Calculated properties

| Crystal | Symmetry | System | Functional | Remark | Result |
|---|---|---|---|---|---|
| amorphous HfO2 with 6.7 F per nm² | - | surface Hf atom (bonded to 5 F and O, and to Cl of the adsorbate; 1.8 Å below the adsorbate-free surface's top heavy atom) beside intact adsorbed ZrCl4, coverage 0.84 per nm² | r²SCAN ΔSCF on r²SCAN+rVV10 geometries | its lab check passed, but had no case like this; one small patch, and a learned potential made the glass; the surface is metastable, as it has a lower form; its calibration, in a metal, may not carry over; a bond of the surface opens; less sure for a transition metal in a compound | core-level Hf 4f7/2 binding energy (from the vacuum level of the adsorbate-free surface, calibrated to one measured line) 23.09 eV |
| initial complex of TaH3F2 with BH3 on the gas-phase ligand-exchange pathway to TaH4F + BH2F | - | S = 0 | PBE0-D3(BJ)//ωB97X-D3(BJ) | not checked against measurements | enthalpy at 298 K relative to the separated reactants -199.5 kJ/mol |
| diamond cubic Si | Fd-3m | interstitial Cl, charge 0, spin 1/2, about C2 symmetry, nucleus: Si with 4 Si at 2.34 to 2.36 Å, 5.43 Å from the atom with the most spin, mean of 2 alike | r²SCAN on HSE06 geometries | the cell is far too small for this state; sensitive to the k-mesh; the isotropic part lacks core polarization | isotropic ²⁹Si hyperfine coupling a -19.8 MHz; axial ²⁹Si hyperfine coupling b (A∥ = a + 2b) -0.90 MHz |
| Ta(CH3)3(NH)Cl2* + H* → Ta(CH3)2(NH)Cl2* + CH4* on the N-terminated ε-TaN(10-11) surface | - | - | RPBE//rev-vdW-DF2 | this method puts whole depositions too far uphill | reaction energy (each species adsorbed separately) -1.19 eV |
| 4H-SiC(000-1) surface with every top-layer C capped by one H, after 12.2 H per nm² are exchanged for Cl | - | surface unit cell of 0.98 nm² | r²SCAN+rVV10 | a rebuilt layer, which a real surface needn't reach; on the hexagonally stacked one of this polytype's two terraces; this method missed its lab check on level shifts | shift of the vacuum level from the unmodified surface (against the potential deep in the slab) 2.77 eV |
| O-site Cl dopant in amorphous InGaZnO (In/Ga/Zn = 1/2/1) | - | at an O site with original bond lengths of 1.93, 1.94 and 2.01 Å (Zn–O) and 2.02 Å (Ga–O) | HISS | a learned potential made the glass; not checked against measurements; one site in one model | Fermi level, counted upwards from the conduction band minimum, at which the ion takes two electrons and parts into a neutral O vacancy and a distant ion (charge +1) 0.85 eV |
| amorphous In-Ga oxide (In:Ga = 1:2) | - | O atom (bonded to 2 In and 1 Ga; 2.91 Å from the defect) at interstitial H (charge -1; as a hydroxyl; nearest metals Ga at 2.5 Å, Ga at 2.6 Å, In at 2.7 Å, In at 3.2 Å and Ga at 3.2 Å) | DFT-r2SCAN | not checked against measurements; a learned potential made the glass; metals trap two of the electrons, and in HSE06 such forms are almost never as stable as charge +1; without the cell's charged background, about 0.2 eV higher per unit of positive charge; with the core hole its sign may differ | initial-state O 1s binding-energy shift (relative to its element's mean in the defect-free film) -0.40 eV; initial-state O 1s binding-energy shift (relative to the same atom without the defect) -0.07 eV |
| Co_Sc substitutional defect at the coincidence-site interface of Al3Sc(111) and Ta-terminated WC-structured TaN(0001) | - | one impurity atom per 0.87 nm², near-coincidence match of 1:4 surface cells, in-plane rotation 0°, misfit accommodated by straining TaN -1.6% and -1.6% | RPBE | not checked against measurements; an idealized interface, with no sites tried inside the TaN | segregation energy from a substitutional site in bulk Al3Sc (negative if bound) (most stable site) -0.40 eV |
| amorphous In-Zn-O with In:Zn = 1:5 | - | O atom (bonded to 1 In and 3 Zn; 3.88 Å from the defect) (the lower in shift of 2 such) at interstitial H (charge +1; as a hydroxyl; nearest metals Zn at 2.3 Å, Zn at 2.4 Å, Zn at 2.8 Å, Zn at 2.8 Å and Zn at 2.8 Å) | DFT-r2SCAN | not checked against measurements; a learned potential made the glass; without the cell's charged background, about 0.2 eV higher per unit of positive charge; with the core hole its sign may differ | initial-state O 1s binding-energy shift (relative to its element's mean in the defect-free film) 0.14 eV; initial-state O 1s binding-energy shift (relative to the same atom without the defect) 0.15 eV |
| CH4 adsorbed on GaN(10-10), with one NH2 on each top Ga and one H on each top N | - | coverage 1.01 per nm², intact | r²SCAN+rVV10 | not checked against measurements | adsorption energy (negative if bound) -0.17 eV |
| [Bi(NH2OH)2(H2O)6]3+ in water | - | distorted dodecahedral, singlet, ligand bound by 2 O on N, protonated at amine N ×2; ligand, in any protonation state: hydroxylamine | B3LYP-D4/C-PCM with no outer waters | - | shortest bond length from Bi to the ligand's O on N 2.272 Å; longest bond length from Bi to the ligand's O on N 2.32 Å; shortest bond length from Bi to water 2.501 Å; longest bond length from Bi to water 2.749 Å |
| a-SiO2 (1.4 free OH nm⁻²) | - | etch step (*O)2SiF2 + HF(g) + H2O(g) → (*O)SiF3 + *OH + H2O(g) (HF breaking the Si-O back bond, with H2O as the proton's relay; once the site has reacted with 1 HF), reacting Si: initial d(Si-F) = 1.58, 1.58 Å, d(Si-O) = 1.59, 1.60 Å, 1.60 Å bond broken, 1.45 nm² supercell | r²SCAN+rVV10 | this method missed its lab check on barriers; a higher saddle may lie on the way; one patch of a glass that a learned potential made; one site of one small amorphous model; the saddle covers only a later part of the step; the saddle covers only part of the step; the saddle may be that of another motion; the surface is metastable, as it has a lower form | reverse barrier (from the adsorbed products) 0.85 eV |
| the reaction Ru(acac)2(CO)2* → Ru(acac)(CO)2* + acac* on Al-terminated RuAl(100) precovered with 14.9 Al per nm² | - | 1.61 nm² cell, acac: acetylacetonate | RPBE//rev-vdW-DF2 | the layer is metastable; the clean surface was searched harder than the layer; DFT didn't follow the whole path; it binds differently on the clean surface | energy of the transition state less that on the clean surface, both relative to the gas 1.95 eV |
| carbon on the oxygen site with added hydrogen near the interface of a-SiO2 on a-InGaZnO4 | - | distance from interface 2 into the amorphous InGaZnO4: 2.5 Å | DFT-HSE06 | one site in one model | net spin moment (charge state +3) 0.00 μB |
| pristine rhodium (111) substrate | - | C atom (bonded to H, 2 C and Ru; C-C 1.41 to 1.43 Å, C-Ru 2.27 Å; one of 5 alike) of intact adsorbed RuCp2, at a coverage of 1.01/nm² | PBEsol ΔSCF on r²SCAN+rVV10 geometries | not checked against measurements; partly dissociated, with a bond stretched by over 18%; at best metastable, as a reacted form is lower | core-level C 1s binding-energy shift (relative to C bonded to H, 2 C and Ru in gaseous RuCp2, after adding the adsorbate-free surface's work function) -0.39 eV |
| wurtzite aluminum nitride | - | Al vacancy next to substitutional Zr on the Al site (V_{Al}–Zr_{Al}), charge 0, spin 1, about Cs symmetry, nucleus: N with 3 Al at 1.87 to 1.89 Å, with the most spin, mean of 2 alike | PBEsol on HSE06 geometries | - | isotropic ¹⁴N hyperfine coupling a 10.4 MHz; axial ¹⁴N hyperfine coupling b (A∥ = a + 2b) 16.1 MHz; quadrupole coupling eQVzz/h of ¹⁴N 4.70 MHz; net spin on the atom (in its Voronoi cell) 0.722 electrons |
| F on O's site in amorphous InGaZnO4 | - | at an O site originally bonded to Ga at 1.83 Å, In at 2.11 Å, In at 2.18 Å, In at 2.27 Å | DFT-HSE06 | a learned potential made the glass; not checked against measurements; one site in one model | Fermi level, counted upwards from the conduction band minimum, at which the ion takes two electrons and parts into a neutral O vacancy and a distant ion (charge +1) 0.43 eV |
| P-4m2 InAlP2 with 6.8×10²⁰ Ge atoms/cm³ occupying 6.25% of the Al positions | - | long-range-ordered alloy, regularly spaced neutral dopants, constrained to the pristine r2SCAN cell, no SO coupling | LAK on r²SCAN geometries | not checked against measurements; one dopant per cell can't show mixed charge states | number of free carriers per dopant in the host's bands 0.00 |
| tetragonal copper dialuminide | I4/mcm | self-supporting film (orientation (101), thickness 1.12 nm), 18-atomic-layer slab, Al-terminated on both sides, unrelaxed spacing of 0.34 Å to the subsurface Cu layer, ordered H adlayer of 4.3 atoms/nm² on the top surface | DFT-r2SCAN | - | height of H above the film's highest atom 1.10 Å; shortest distance from adsorbed H to Cu 1.69 Å; shortest distance from adsorbed H to Al 1.72 Å |
| Si (Fd-3m) with Mn on 1.56% of the Si sites (7.7×10²⁰ cm⁻³) | - | periodic array of neutral dopants, at the undoped r2SCAN lattice, site symmetry -43m, no spin-orbit coupling | HSE06 on r²SCAN geometries | not checked against measurements | dopant scattering potential for electrons (rms matrix element times cell volume, between states 0.58 Å⁻¹ apart and 0.04 eV from the band edge) 12 eV Å³ |
| interstitial H atom beneath the NiAl(100) surface with Al termination | - | least strongly bound atom of the H adlayer (10.6 nm⁻², 7 per cell), lowest-energy site at a depth of 2.15 to 4.3 Å, other adatoms remaining on the surface | r²SCAN+rVV10 on rescaled rev-vdW-DF2 geometries | the same calculation in rev-vdW-DF2 missed its lab check on pure metals | energy relative to H on the surface 0.89 eV |
| the reaction Hf(NH)F3* → HfNF3* + H* on Hf/N-terminated HfN(100) | - | - | rev-vdW-DF2 | this method missed its lab check; the barrier may be too low, as DFT didn't follow the whole path | activation barrier from the adsorbed reactant 1.53 eV |
| a-HfO2 on a-Al2O3 | - | O atom (bonded to 2 Al at 1.77 to 1.78 Å and 1 Hf at 2.04 Å; 3.7 Å from the defect's centre; 1.0 Å into the amorphous Al2O3 from the interface) at interstitial H (charge +1; 0.7 Å into the amorphous HfO2 from the interface) in a stack | r²SCAN ΔSCF on HSE06 geometries | atoms' shifts narrowly missed their lab check; one small model of the interface; includes a wider rearrangement of the stack | core-level O 1s binding-energy shift (relative to the mean line inside the amorphous Al2O3 without the defect) 0.75 eV |
| zircon-type hafnium orthosilicate | - | substitutional La on the Hf site next to substitutional La on the Hf site (La_{Hf}–La_{Hf}), charge -1, spin 1/2, about C2h symmetry, nucleus: La with 8 O at 2.27 to 2.50 Å, part of the defect, 2.33 Å from the atom with the most spin, mean of 2 alike | r²SCAN on HSE06 geometries | the isotropic part lacks core polarization | isotropic ¹³⁹La hyperfine coupling a 3.01 MHz; axial ¹³⁹La hyperfine coupling b (A∥ = a + 2b) 49.0 MHz |
| alpha-Al2O3 | R-3c | Nb on Al's site, net spin 0 μB at charge +2 and 1 μB at charge +1 | DFT-HSE06 | from an extrapolated curve; such barriers missed their lab check, and real ones can be far lower | classical capture barrier from the configuration-coordinate curves (electron capture at charge +2) 2.43 eV |
| O vacancy close to the SiO2/Al0.25Ga0.75N interface for the two polar orientations of Al0.25Ga0.75N | - | 5.9 Å into the amorphous SiO2 from interface 1, the metal face, (0001), of Al0.25Ga0.75N against SiO2, total charge 0, reaction: among the atoms of Si-Si + H2, a step that breaks H-H and forms Si-H and Si-H | RPBE | one path at one site in one model; a more direct path may be much lower; may include a change elsewhere in the stack; not checked against measurements | reverse barrier 4.37 eV |
| beta-Ga2O3 | C2/m | Li on Ga's site next to Si on Ga's site, charge +1, spin 1, on the Ga site with 4 O at a mean 1.84 Å and the Ga site with 4 O at a mean 1.84 Å, about C1 symmetry, nucleus: O with 3 Ga at 1.85 to 2.00 Å, 4.93 Å from the atom with the most spin | r²SCAN on HSE06 geometries | - | quadrupole coupling eQVzz/h of ¹⁷O 2.77 MHz; net spin on the atom (in its Voronoi cell) 0.161 electrons |
| pristine W(110) slab | - | band of the rock of CH2 bonded to C and Ru (mixed with the rock of CH3 bonded to C; twist of CH2 bonded to C and Ru; the lower in wavenumber of 2 such; one mode per cell) at the reacting site after the step Ru(dmbd)(CO)3 → Ru(dmbd)(CO)2* + CO* (dmbd = 2,3-dimethylbutadiene), 1.1 nm² supercell | r²SCAN+rVV10 | not checked against measurements; the product may have lower forms | infrared intensity (per cell, field normal to the surface) 0.4 km/mol |
| amorphous In-Ga-Zn-O (In:Ga:Zn = 1:4:1) | - | O atom (neighbours Ga at 1.83 Å (which has 4 O), Ga at 1.83 Å (4 O), Zn at 1.90 Å (4 O)), quenched structure 1, no defects, broadening of 1 eV, energy axis shifted so the ZnO peak matches experiment | LAK with a full core hole on r²SCAN geometries | such values missed their lab check; a learned potential made the glass | onset of the O K-edge absorption (where the cross-section reaches 0.25 Mb) 533.23 eV; centroid of the O K-edge absorption (over 528 to 548 eV) 538.67 eV; peak energy of the O K-edge absorption (1st of 3 peaks) 535.3 eV; peak energy of the O K-edge absorption (2nd of 3 peaks) 537.7 eV; peak energy of the O K-edge absorption (3rd of 3 peaks) 545.6 eV |
| hydroxylated bixbyite In2O3(111) bearing 3.4 bridging OH groups per nm² | - | reaction O-InMe2* + N2O → O-InMe(OMe)* + N2 (oxidant's insertion; following O-H* + InMe3 → O-InMe2* + CH4; the grafted In is bonded to one O and one OH of the surface), 1.78 nm² surface cell | RPBE//r²SCAN+rVV10 | not checked against measurements | adsorption energy before reaction (negative if bound) 0.24 eV; reaction energy (from the separated reactants to the separated products) -2.27 eV; reaction energy (from the separated reactants to the adsorbed products, before desorption) -2.15 eV; desorption energy of the gaseous product -0.11 eV |
| aqueous-phase reaction of H3PO4 with the cyclic silicon nitride cluster Si(NH2)2NH(SiH2NH)3 that breaks the Si–N bond of Si(NH2)2-NH | - | associative pathway, 3 additional explicit waters, etchant concentration 1 mol/L | LC-ωPBE-D3(BJ)/SMD//B3LYP-D4 | this method missed its lab check | Gibbs energy of the product complex relative to the separated reactants (25 °C) -99.2 kJ/mol |
| Hf in place of one Si atom 0.3 Å below the Si-terminated C49-TiSi2(021) surface | - | axes a < c < b | RPBE on rescaled rev-vdW-DF2 geometries | the same calculation in rev-vdW-DF2 missed its lab check on pure metals; the real surface would probably be partly covered by its own adatoms | substitution energy (Hf taken from solid Hf, Si returned to solid Si) 0.78 eV; segregation energy (from the like site 5.1 Å deep, negative if this site is favored) -1.09 eV |